Within DFT-PBEsol, the (010) face of AuAg₅Zn₆ intermetallic [Cmmm] (13.1 Å thick) is found to have a work function of 4.67 eV.

Within v2-sregTM, the (010) face of HfZr₃Nb intermetallic [P1̄] (21.0 Å thick) is found to have a work function of 3.85 eV.

The (001) face of Ti₃Rh₂Pt₂ intermetallic [C2/m] (18.8 Å thick) was studied in DFT-PBEsol, where its work function equals 4.49 eV.

The (010) face of lanthanum manganese nitride (La₃Mn₂N₅) [Immm] (7.5 Å thick) was studied in DFT-r2SCAN (remark: not the ground state), where its work function equals 2.97 eV.

The (101) face of barium rhodium boride (BaRh₂B₂) [I4/mmm] (11.0 Å thick) was studied in rev-vdW-DF2 (remark: doubtful), where its work function equals 4.02 eV.

Within rVV10, a two-dimensional structure of tantalum nickel telluride (TaNi₂Te₂) [Pnma] (thickness of 2 layers) is found to have a work function of 4.46 eV.

A (101) film of Pd2AgCu3 (about 8 Å thick ({310} on the underlying cubic axes), with Ni for the outermost Cu) was studied in HISS, where its work function equals 4.28 eV.

A (100)-oriented slab of ScZrIn intermetallic (approx. thickness 8 Å, Ga instead of the outermost In) was studied in HISS+SOC, where its work function equals 3.21 eV.

Within DFT-HSE06, a (001)-oriented slab of TiGa₂ intermetallic (thickness: approx. 12 Å) is found to have a work function of 4.07 eV.

a Ba₂PSb₂Sc₂(100) slab [I4/mmm] (7.4 Å thick) was studied in DFT-HSE06, where its work function equals 2.92 eV.

Within SCAN+rVV10, the (100) surface of LaRu2Si2N [I4/mmm] (4.1 Å film) is found to have a work function of 4.29 eV.

Within MGGAC, the (112̄0) face of BaPdNiGa intermetallic [R3m] (4.3 Å thick) is found to have a work function of 3.39 eV.

The (100) surface of AuCu2Zn [I4/mmm] (7.5 Å film) was studied in DFT-r2SCAN, where its work function equals 4.49 eV.

Within BEEF-vdW, the (101̄0) face of NbCu₂ intermetallic [P6₃/mmc] (12.5 Å thick) is found to have a work function of 4.32 eV.

Within N12, the (100) face of Ta₂Mo intermetallic [C2/m] (4.0 Å thick) is found to have a work function of 3.81 eV.

Pb replacing Ir in a sheet of FIrS (1-in-12 replacement) was studied in DFT-PBEsol (remark: doubtful), where its work function equals 5.26 eV.

Within DFT-HSE06, an AsLa₂Pd₂Si(112̄0) slab [P6̄m2] (10.7 Å thick) is found to have a work function of 3.76 eV.

Within DFT-r2SCAN, the (001) face of V₄Rh₄Co intermetallic [I4/mmm] (5.5 Å thick) (remark: doubtful) is found to have a work function of 4.23 eV.

The (110) surface of VNiGa2 [P4/mmm] (7.7 Å film) was studied in vdW-DF3-opt1, where its work function equals 4.64 eV.

The (10-10) surface of Sc3CoAl3Sn2 [P-62m] (12.0 Å film) was studied in DFT-HSE06, where its work function equals 3.83 eV.

Within DFT-HSE06, the (100) face of zirconium gallium oxide (Zr₃GaO) [Cmcm] (6.9 Å thick) is found to have a work function of 3.02 eV.

Within DFT-r2SCAN, a (0001)-oriented slab of RhPd intermetallic (~9 Å slab cut parallel to {0001} of the hexagonal parent structure, with Li occupying the outermost Pd sites) is found to have a work function of 3.53 eV.

A (100) film of Pt4In (about 9 Å thick ({310} on the underlying cubic axes), with Ni for the outermost Pt) was studied in optB86b-vdW, where its work function equals 4.89 eV.

Within DFT-r2SCAN, Si substituting for Ga in a sheet of Mn2Ga2Se5 (25% Si) (remark: not the ground state; doubtful) is found to have a work function of 3.85 eV.

Within DFT-HSE06, the (110) surface of TiAu2Al [Fm-3m] (4.5 Å film) is found to have a work function of 4.32 eV.

The (110) face of TaAu₅ intermetallic [C2/m] (11.1 Å thick) was studied in r2SCAN+D3(BJ)-ATM, where its work function equals 4.97 eV.

Within DFT-HSE06, the (001) face of ScAu₈Ga₂ intermetallic [C2/m] (19.4 Å thick) is found to have a work function of 4.32 eV.

The (010) surface of MgSn5Te6 [C2/m] (6.6 Å film) was studied in rVV10, where its work function equals 4.59 eV.

The (101) face of HfPd₄Zn₅ intermetallic [P4/mmm] (12.1 Å thick) was studied in r2SCAN+SOC, where its work function equals 4.27 eV.

Within DFT-PBEsol, a Sc₄Se₃Si(100) slab [I4/mmm] (8.1 Å thick) is found to have a work function of 3.40 eV.

Within DFT (LDA), the (100) face of Ti₂Pt₂Pd intermetallic [P4/mbm] (14.6 Å thick) is found to have a work function of 4.79 eV.

The (001) face of CaMg₂Ir intermetallic [Cmcm] (12.0 Å thick) was studied in DFT-PBEsol, where its work function equals 3.37 eV.